First-principles data

When Mn2W3Sn (#65) is calculated with r2SCAN meta-GGA, the energy of formation is 0.27 eV/atom.
We ran HSEsol on chromium sulfide chloride (#59) (under biaxial strain of +1% in the (001) plane) and found that its largest spin moment on one atom is 3.031 μB.
When Zr2CoAs2 (#194) is calculated with r2SCAN meta-GGA, the net moment is 0.18 μB/atom.
We ran r2SCAN+rVV10 on TlCrO2Cl2 (#25) (FM spin arrangement) and found that its net moment is 0.50 μB/atom.
When Co4Al3Si (#146) (shear strain of +5.4% between the [1-100] and [0001] directions) is calculated with r2SCAN meta-GGA, the density of states within about 0.2 eV of the Fermi level is 0.744 states/eV per atom, the energy relative to the unstrained cell is 11.01 meV/atom and the shear stress is 5.597 GPa.
We ran G0W0+BSE on chlorine (#64) (under uniaxial strain of +2.25% in the [100] direction, other dimensions fixed) and found that its binding energy of the lowest direct exciton is 3.466 eV, its energy of the lowest bright exciton is 5.926 eV and its refractive index at 589 nm with excitons is 1.601.
When HfVN2 (Pmmn) is calculated with r2SCAN meta-GGA (remark: not the ground state; doubtful), the density is 10.41 g/cm³, the mean distance to the nearest neighbour is 2.110 Å, the lattice constant a is 3.089 Å, the lattice constant b is 4.349 Å, the lattice constant c is 6.112 Å and the mean distance from the V site to its 6 nearest neighbours is 2.160 Å.
We ran GGA-PBEsol on Au6InSn (Cmmm) (+1.5% shear strain between [100] and [010]) and found that its calculated band gap is 0.00 eV.
We ran r2SCAN-L on Zr3Ni2Si3Ge (Cm) (remark: doubtful: it includes the strain energy of another functional's geometry) and found that its energy of formation is -0.75 eV/atom.
We ran r2SCAN meta-GGA on PdCu2Si (#38) and found that its density is 8.519 g/cm³, its mean distance to the nearest neighbour is 2.445 Å, its lattice constant a is 3.852 Å, its lattice constant b is 2.751 Å, its lattice constant c is 9.623 Å and its shortest distance from Pd to another atom is 2.529 Å.
We ran r2SCAN meta-GGA on Ni2MoGe2Si4 (#21) (using the Ti2MoGe2Si4 cell parameters) and found that its mean distance to the nearest neighbour is 2.408 Å and its mean distance from the Ni site to its 10 nearest neighbours is 2.678 Å.
When Ti5In3 (Cmmm) is calculated with DFT-LDA, the energy of formation is -0.19 eV/atom.
When Ruddlesden-Popper barium orthostannate (#139) (+2% uniaxial deformation along [110]) is calculated with DFT-LDA, the hole mass (harmonic mean over directions) is 1.682 m_e, the energy relative to the unstrained cell is 2.980 meV/atom, the uniaxial stress, positive in tension is 3.120 GPa and the median energy of the optical transitions is 7.973 eV.
We ran HSE06 hybrid DFT on UAu2Si2 (#139) and found that its volume is 18.8 Å³/atom.
When NbVF6 (#225) is calculated with GGA-PBEsol (remark: not the ground state), the net moment is 0.25 μB/atom.
When Cu2Ge (#129) is calculated with GGA-PBEsol, the density of states within about 0.2 eV of the Fermi level is 0.336 states/eV per atom and the energy relative to the Fm-3m structure is -112.0 meV/atom.